First-principles data

Calculations on Cu on Ti's site in rhombohedral BaTiO3 [R3m] (with the pure elements as reservoirs) with rev-vdW-DF2 with HSE06 band edges (remark: not checked against measurements) yield a defect formation energy at mid-gap of 8.65 eV and a stable charge state q at midgap E<sub>F</sub> of -2 e. With rev-vdW-DF2 with HSE06 band edges, we obtain for a tantalum dopant on a scandium site in ScAl<sub>7</sub>N<sub>8</sub> [Cm] (ordered compound, μ<sub>i</sub> set to the pure elements) (remark: not checked against measurements) a defect formation energy at mid-gap of 1.97 eV and a stable charge state q at midgap E<sub>F</sub> of 2 e. Calculations on interstitial W in diamond-cubic Ge [Fd-3m] (with the pure elements as reservoirs) with r2SCAN with HSE06 band edges (remark: an unsure finite-size correction; a lower state may be missing; not checked against measurements) yield a defect formation energy at mid-gap of 5.22 eV and a stable charge state q at midgap E<sub>F</sub> of 1 e. Calculations on copper at an interstitial site in B-Ta<sub>2</sub>O<sub>5</sub> (atoms exchanged with reservoirs of the pure elements) with r2SCAN with HSE06 band edges (remark: a lower state may be missing; not checked against measurements) yield a defect formation energy at mid-gap of 0.31 eV and a stable charge state q at midgap E<sub>F</sub> of 2 e. Calculations on a fluorine dopant on a selenium site in gamma-InSe [R3m] (Wyckoff 3a site with 3 In neighbours, mean distance 2.65 Å, chemical potentials set to the elemental phases) with HSE06 (remark: not checked against measurements) yield a defect formation energy at mid-gap of -1.32 eV, a stable charge state q at midgap E<sub>F</sub> of 1 e, a formation energy at the VBM for charge state +1 of -1.89 eV and a formation energy at the VBM for charge state -1 of -0.07 eV. With rev-vdW-DF2 with HSE06 band edges, we obtain for Si on In's site in InAl7N8 [Cm] (an ordered alloy, with the pure elements as reservoirs) (remark: not checked against measurements) a defect formation energy at mid-gap of -3.77 eV and a stable charge state q at midgap E<sub>F</sub> of 1 e. Calculations on a zirconium dopant on a silicon site in β-Si<sub>3</sub>N<sub>4</sub> [P6<sub>3</sub>/m] (atoms exchanged with reservoirs of the pure elements) with r2SCAN with HSE06 band edges (remark: not checked against measurements) yield a defect formation energy at mid-gap of 0.81 eV and a stable charge state q at midgap E<sub>F</sub> of 0.00 e. With r2SCAN with HSE06 band edges, we obtain for a selenium dopant on an arsenic site in zinc-blende GaAs (atoms exchanged with reservoirs of the pure elements) (remark: not checked against measurements) a defect formation energy at mid-gap of -0.10 eV and a stable charge state q at midgap E<sub>F</sub> of 1 e. Calculations on Zr on Si's site in 4H-SiC [P63mc] (on the 2a site with 4 C neighbours at a mean 1.88 Å, with the pure elements as reservoirs) with r2SCAN with HSE06 band edges (remark: not checked against measurements) yield a defect formation energy at mid-gap of 1.85 eV and a stable charge state q at midgap E<sub>F</sub> of 0.00 e. Calculations on a tantalum dopant on a gallium site in β-Ga<sub>2</sub>O<sub>3</sub> (4i site, CN = 6 (O), d<sub>avg</sub> = 2.00 Å, each μ equal to that of the pure element) with r2SCAN with HSE06 band edges (remark: a lower state may be missing; not checked against measurements) yield a defect formation energy at mid-gap of -3.75 eV and a stable charge state q at midgap E<sub>F</sub> of 2 e. Calculations on a gallium dopant on a boron site in c-BN (atoms exchanged with reservoirs of the pure elements) with rev-vdW-DF2 with HSE06 band edges (remark: not converged with the cell's size; not checked against measurements) yield a defect formation energy at mid-gap of 4.87 eV and a stable charge state q at midgap E<sub>F</sub> of 0.00 e. With HSE06, we obtain for a gadolinium dopant on a germanium site in cristobalite-like GeSe<sub>2</sub> [I-42d] (atoms exchanged with reservoirs of the pure elements) (remark: the guest's 4f shell is frozen; not checked against measurements) a defect formation energy at mid-gap of -2.59 eV, a stable charge state q at midgap E<sub>F</sub> of -1 e, a formation energy at the VBM for charge state +1 of -2.75 eV and a formation energy at the VBM for charge state -1 of -1.36 eV. With r2SCAN with HSE06 band edges, we obtain for a nickel dopant on a tantalum site in orthorhombic Ta<sub>3</sub>N<sub>5</sub> (occupying 8f with 6 N neighbours averaging 2.09 Å, pure elements as chemical-potential references) (remark: not checked against measurements) a defect formation energy at mid-gap of 6.89 eV and a stable charge state q at midgap E<sub>F</sub> of -2 e. Calculations on a cerium dopant on an indium site in ZnInGaO<sub>4</sub> [R3m] (atoms exchanged with reservoirs of the pure elements) with r2SCAN with HSE06 band edges (remark: not checked against measurements) yield a defect formation energy at mid-gap of -5.25 eV and a stable charge state q at midgap E<sub>F</sub> of 1 e. Calculations on chromium at an interstitial site in GaAl<sub>7</sub>N<sub>8</sub> [Cm] (ordered compound, μ<sub>i</sub> set to the pure elements) with r2SCAN with HSE06 band edges (remark: a lower state may be missing; an unsure finite-size correction; not checked against measurements) yield a defect formation energy at mid-gap of 6.13 eV and a stable charge state q at midgap E<sub>F</sub> of 2 e. Calculations on a cobalt dopant on an aluminum site in zinc-blende AlP [F-43m] (atoms exchanged with reservoirs of the pure elements) with r2SCAN with HSE06 band edges (remark: not checked against measurements) yield a defect formation energy at mid-gap of 2.21 eV and a stable charge state q at midgap E<sub>F</sub> of -1 e.